When the Sc-Ru-Co compound Sc2RuCo (P4/mmm) is calculated with HSE06, the DOS near E_F (about ±0.2 eV) is 0.380 states/eV per atom, the mean Fermi velocity ⟨v_F⟩ is 6.541 10⁵ m/s, the Hill shear modulus is 78.50 GPa, the Young's modulus E in the Hill approximation is 198.7 GPa, the C11 is 274.8 GPa and the C12 is 71.48 GPa.
When the Ti-Mo-Ru compound Ti2Mo2Ru (I4/mmm) is calculated with HSE06, the DOS near E_F (about ±0.2 eV) is 0.387 states/eV per atom.
When AuGeAs2 (C2/m) (-0.75% biaxial strain in the (010) plane) is calculated with HSE06, the DOS near E_F (about ±0.2 eV) is 0.246 states/eV per atom, the mean Fermi velocity ⟨v_F⟩ is 10.46 10⁵ m/s, the strain energy per atom is 0.994 meV per atom and the average in-plane stress (tensile positive) is -1.181 GPa.
When the V-Mo compound VMo2 (P-3m1) is calculated with PBEsol, the DOS near E_F (about ±0.2 eV) is 0.563 states/eV per atom, the mean Fermi velocity ⟨v_F⟩ is 6.361 10⁵ m/s, the Hill shear modulus is 103.3 GPa, the Young's modulus E in the Hill approximation is 273.1 GPa, the C11 is 390.5 GPa and the C12 is 176.5 GPa.
We ran HISS+SOC on the W-Al compound W3Al2 (P4/mbm) and found that its DOS near E_F (about ±0.2 eV) is 0.512 states/eV per atom.
When HfNi2Si2 (I4/mmm) is calculated with LDA, the DOS near E_F (about ±0.2 eV) is 0.509 states/eV per atom.
We ran MS-PBEl on V2NSb (P63/mmc) (on the lattice of V2NAs) and found that its DOS near E_F (about ±0.2 eV) is 0.965 states/eV per atom.
We ran TASK on the Ca-Ru-Pd-In compound CaRuPdIn (F-43m) and found that its DOS near E_F (about ±0.2 eV) is 0.567 states/eV per atom and its mean Fermi velocity ⟨v_F⟩ is 4.693 10⁵ m/s.
We ran PBEsol on copper indium antimonide (CuInSb) (P3m1) and found that its DOS near E_F (about ±0.2 eV) is 0.413 states/eV per atom, its mean Fermi velocity ⟨v_F⟩ is 10.73 10⁵ m/s, its Hill shear modulus is 14.67 GPa, its Young's modulus E in the Hill approximation is 40.56 GPa, its C11 is 85.03 GPa and its C12 is 44.31 GPa.
When the Zr-Cu-Zn compound Zr2CuZn (P4/mmm) is calculated with HSE06, the DOS near E_F (about ±0.2 eV) is 0.855 states/eV per atom and the mean Fermi velocity ⟨v_F⟩ is 2.912 10⁵ m/s.
We ran r²SCAN+SOC on NbRu3Al2 (Cmmm) and found that its DOS near E_F (about ±0.2 eV) is 0.316 states/eV per atom.
When the Ti-Sn compound Ti3Sn (Pm-3m) (uniaxially strained by +0.5% along [111]) is calculated with r²SCAN, the DOS near E_F (about ±0.2 eV) is 1.219 states/eV per atom, the strain energy per atom is 0.321 meV per atom and the uniaxial normal stress (compression negative) is 1.129 GPa.
We ran PBEsol on 1T-TaSe2 (P-3m1) (+2% uniaxial strain along [1-100]) and found that its DOS near E_F (about ±0.2 eV) is 0.554 states/eV per atom and its mean Fermi velocity ⟨v_F⟩ is 4.971 10⁵ m/s.
When the Ti-Mo-Ni compound Ti3Mo2Ni (P4/mmm) is calculated with HSE06, the DOS near E_F (about ±0.2 eV) is 0.872 states/eV per atom.
We ran r²SCAN on B82-AlZr2 and found that its DOS near E_F (about ±0.2 eV) is 0.855 states/eV per atom.
We ran HSE12s on ruthenium oxide (RuO2) (P4_2/mnm) ([110]–[001] shear strain: +3.6%) and found that its DOS near E_F (about ±0.2 eV) is 0.150 states/eV per atom.
We ran r²SCAN on the Ni-Cu-In compound NiCuIn (F-43m) (in the unit cell of NiAuIn) and found that its DOS near E_F (about ±0.2 eV) is 0.535 states/eV per atom, its mean Fermi velocity ⟨v_F⟩ is 6.965 10⁵ m/s, its maximum local spin moment is 0.000 Bohr magnetons, its direction-averaged Drude plasma frequency is 6.515 eV and its ρ_0λ averaged over transport directions is 8.777 10⁻¹⁶ Ω m².
We ran r²SCAN on the Lu-Cu-Sn compound LuCuSn (P6_3mc) and found that its DOS near E_F (about ±0.2 eV) is 0.129 states/eV per atom, its direction-averaged Drude plasma frequency is 2.356 eV, its ab-plane unscreened plasma frequency is 2.654 eV, its c-axis unscreened plasma energy is 1.602 eV, its ρ_0λ averaged over transport directions is 57.47 10⁻¹⁶ Ω m² and its (ρλ)_ab is 46.58 10⁻¹⁶ Ω m².
We ran PBEsol on the Ti-Ir compound TiIr (Pm-3m) and found that its DOS near E_F (about ±0.2 eV) is 1.667 states/eV per atom and its energy relative to the Cmmm phase is 110.0 meV per atom.
We ran revTPSS on CuPSe (Pmn2_1) and found that its DOS near E_F (about ±0.2 eV) is 0.410 states/eV per atom.
When scandium nickel germanide (Sc2Ni2Ge) (Immm) (+3% (010) biaxial strain, out-of-plane dimension fixed) is calculated with MS1, the DOS near E_F (about ±0.2 eV) is 0.676 states/eV per atom.
When TiHfSe2Te2 (P2/m) (+2% [010] uniaxial strain, lateral dimensions fixed) is calculated with LDA (VWN), the DOS near E_F (about ±0.2 eV) is 0.328 states/eV per atom.
When the V-Ir-Ni compound VIr2Ni2 (C2/m) is calculated with optB88-vdW (remark: doubtful: the average over energy may be far from the value at the Fermi level itself, and can even change the other way), the DOS near E_F (about ±0.2 eV) is 1.355 states/eV per atom.
We ran r²SCAN on Mg2ScPd2 (C2/m) (+1.6% uniaxial strain along [001], other dimensions held) and found that its DOS near E_F (about ±0.2 eV) is 0.498 states/eV per atom, its strain energy per atom is 1.774 meV per atom and its uniaxial normal stress (compression negative) is 1.753 GPa.
We ran HSE06 on the Ca-Zn-Al compound CaZn3Al (I4mm) (P = 2 GPa) and found that its DOS near E_F (about ±0.2 eV) is 0.337 states/eV per atom.
We ran r²SCAN on the W-Pt-Hg compound WPtHg (P4/nmm) and found that its DOS near E_F (about ±0.2 eV) is 0.468 states/eV per atom.
We ran AM05 on the Ir-Ni compound Ir5Ni (P4/mmm) and found that its DOS near E_F (about ±0.2 eV) is 1.053 states/eV per atom.
We ran AM05 on Ga3BN2P2 (P3m1) (in the unit cell of Al3BN2P2) and found that its DOS near E_F (about ±0.2 eV) is 0.056 states/eV per atom.
We ran PBEsol+D3(BJ) on the Ag-Zn-In-Ga compound Ag4Zn2InGa (Cmmm) (uniaxially strained by +1.5% along [001]) and found that its DOS near E_F (about ±0.2 eV) is 0.255 states/eV per atom, its strain energy per atom is 0.657 meV per atom and its uniaxial normal stress (compression negative) is 0.913 GPa.
When In2Cu2Ag2TiZr (P-4m2) is calculated with HSE06, the DOS near E_F (about ±0.2 eV) is 0.372 states/eV per atom.
When WPtAg (P4/nmm) (+2.4% biaxial strain in the (001) plane) is calculated with BLYP, the DOS near E_F (about ±0.2 eV) is 0.447 states/eV per atom, the strain energy per atom is 16.38 meV per atom and the average in-plane stress (tensile positive) is 6.030 GPa.
We ran MS1 on the Sr-Hf-Pt compound SrHf2Pt2 (I4/mmm) and found that its DOS near E_F (about ±0.2 eV) is 0.568 states/eV per atom.